Si(111), with one H on each top Si atom, after replacing 7.8 H per nm² by Cl (1.15 nm² cell) was studied in r2SCAN+rVV10 (remark: this method missed its lab check on level shifts), where its valence band maximum of the slab relative to vacuum equals -5.92 eV and its lowest unoccupied state of the slab, referenced to the vacuum level equals -4.73 eV.
Within r2SCAN+rVV10, the reaction O-SiH(NMe2)2* + NH2 → O-Si(NMe2)2* + NH3 (hydrogen abstraction by a radical; following O-H* + SiH(NMe2)3 → O-SiH(NMe2)2* + HNMe2; the grafted Si is bonded to one O of the surface) on hydroxylated α-cristobalite SiO2(101) (single silanols, 4.9 OH/nm²) (periodic cell with a 1.63 nm² cross section) is found to have an E_HOMO − E_vac of the slab after the reaction step with any gaseous product removed of -4.43 eV, a lowest unoccupied eigenvalue of the final-state slab (E_vac = 0, any gas-phase product removed) of -2.25 eV and a post-step minus pre-step surface dipole moment per cell (outward positive, any released gas excluded) of -0.05 e Å.